We ran DFT (r2SCAN) on the bound O–vacancy pair, with the vacancy on the C site, in tantalum carbide (Fm3̄m, no. 225) (O neighboring 6 Ta, incl. C vacancy formation, μ_O from O₂(g), μ_C from pure C) (remark: not checked against measurements) and found that its solution energy (without zero-point energy) is -2.46 eV and its solution energy (with zero-point energy) is -2.46 eV.

When interstitial Ru (Ruᵢ) in vanadium aluminum carbide (P6₃/mmc, no. 194) is calculated with optB86b-vdW on r²SCAN geometries (remark: not checked against measurements), the solution energy (against bulk Ru) is 2.87 eV.

When an additional lead atom in the amorphous Si₃N₄ matrix (total charge +2, EF halfway between the band edges, sample mean over cells with the metal at each cell's lowest-energy site) is calculated with DD-PBE0 on r²SCAN geometries (remark: not checked against measurements; a learned potential made the glass; the guest binds to a flaw of the glass in some cells), the solution energy (against a free Pb atom) is -0.28 eV.

When an interstitial Sn atom in fluorinated silicate glass (SiOF) containing 7% F (charge state 0, ground-state site in each structural model, averaged over models) is calculated with DFT (r2SCAN) (remark: not checked against measurements; the glass is a bond-switching model), the solution energy (against bulk Sn) is 2.65 eV and the solution energy (against a free Sn atom) is -0.48 eV.

We ran DFT (r2SCAN) on the bound I–vacancy pair, with the vacancy on the Al site, in copper dialuminide (I4/mcm, no. 140) (I neighboring 4 Cu and 11 Al, vacancy creation included, reference states: I2(g) for added I, elemental aluminum for removed Al) (remark: not checked against measurements) and found that its solution energy (without zero-point energy) is 2.78 eV and its solution energy (with zero-point energy) is 2.80 eV.

When Au on N's site in Ta2N (P-31m) (the lowest of the inequivalent sites) is calculated with RPBE on r²SCAN geometries (remark: not checked against measurements), the solution energy (against bulk Au and N2) is 8.00 eV.

We ran PBE0-D3(BJ) on r²SCAN+rVV10 geometries on one H2O molecule in glassy TiO₂ (guest in the most stable position of one cell, its centre 2.32 Å from the nearest atom of the empty glass, nearest guest–host pair H–O at 1.95 Å) (remark: not checked against measurements; a learned potential made the glass; for the intact gas, which may also react with the glass) and found that its solution energy (from the free gas, negative if bound) is -0.89 eV.

We ran r²SCAN+rVV10 on rescaled r²SCAN geometries on interstitial O (Oᵢ) in ruthenium (P6₃/mmc, no. 194) (ground-state site, O–Ru coordination number 4, oxygen uptake from H₂O with H₂ evolution) (remark: the same calculation in r2SCAN missed its lab check on heats of solution) and found that its solution energy (without zero-point energy) is 3.61 eV and its solution energy (with zero-point energy from r2SCAN) is 3.43 eV.

We ran DFT (r2SCAN) on a substitutional Co impurity at the Zr site (CoZr) in zirconium nitride (Fm3̄m, no. 225) (rich limits from the elemental reference phases or the onset of spontaneous vacancy formation, neglecting secondary compound phases) (remark: not checked against measurements) and found that its solution energy (Zr-rich, Co from bulk Co) is 3.09 eV and its solution energy (N-rich, Co from bulk Co) is 0.87 eV.

We ran DFT (r2SCAN) on a substitutional Mo impurity at the W site (MoW) in tungsten mononitride (Pm3̄m, no. 221) (rich limits from the elemental reference phases or the onset of spontaneous vacancy formation, neglecting secondary compound phases) (remark: not checked against measurements) and found that its solution energy (W-rich, Mo from bulk Mo) is 0.00 eV and its solution energy (N-rich, Mo from bulk Mo) is -0.96 eV.

When a substitutional Ru impurity at the Al site (RuAl) in titanium trialuminide (I4/mmm, no. 139) (most favorable crystallographically distinct site) is calculated with optB86b-vdW on r²SCAN geometries (remark: not checked against measurements), the solution energy (against bulk Ru and bulk Al) is 0.42 eV.

When interstitial Li (Liᵢ) in hafnium nitride (Fm3̄m, no. 225) is calculated with PBEsol on r²SCAN geometries (remark: not checked against measurements), the solution energy (against bulk Li) is 4.59 eV.